Computed values

At the HSE06 level, the Sb_Zn defect in sphalerite (ZnS) shows an emission width at 300 K (hole capture at charge 0) of 0.45 eV. According to DD-RSH-CAM, C on Zn's site in MgZn7Se8 (F-43m) (an ordered alloy, on the 24g site with 4 Se neighbours at a mean 2.46 Å) has an emission width at 300 K (hole capture at charge 0) of 0.48 eV.